Simulation summary

| formula | space group | system | method | density of states within about 0.2 eV of the Fermi level [states/eV per atom] | spin polarisation near the Fermi level [%] | largest spin moment on one atom [μB] | energy relative to the unstrained cell [meV/atom] | mean in-plane stress, positive in tension [GPa] |
|---|---|---|---|---|---|---|---|---|
| FeCo2Ge4 (iron cobalt germanide) | C2/m | +1.6% biaxial strain in the (001) plane | PBEsol | 0.580 | -21.36 | 0.366 | 5.202 | 3.475 |